First-principles data

r2SCAN run on strontium platinum phosphide (SrPt2P3) [P21/c, monoclinic] finished: shortest P–P bond length = 2.21 Å, nearest-neighbour Pt–P distance = 2.31 Å, nearest-neighbour Sr–P distance = 2.99 Å
r2SCAN run on intermetallic YNi4Sn12 [Im-3, cubic] finished: V/N = 22.5 Å³ per atom
r2SCAN+U run on ZnFe(O2)F5 [Imma] finished: number of 3d electrons per zinc atom in filled states = 9.9, normalized first moment of the occupied Zn 3d projected density of states about the VBM = -3.87 eV, number of 3d electrons per iron atom in filled states = 5.5, normalized first moment of the occupied Fe 3d projected density of states about the VBM = -5.67 eV, number of 2p electrons per oxygen atom in filled states = 3.7, normalized first moment of the occupied O 2p projected density of states about the VBM = -4.72 eV
r2SCAN run on protactinium neptunium sulfide (PaNp2S3) [C2/m, monoclinic] finished: net spin moment = 0.59 μ_B/atom